Computed values

Formula	Symmetry	System	Functional	Remark	Luminescence band maximum for radiative capture of a hole by the defect with charge 0 [eV]
ordered Ga0.25Al0.75P	P-43m	molybdenum at the aluminum position (Mo_{Al}), ordered alloy	r²SCAN with HSE06 band edges	such peaks were too low in GaN	1.28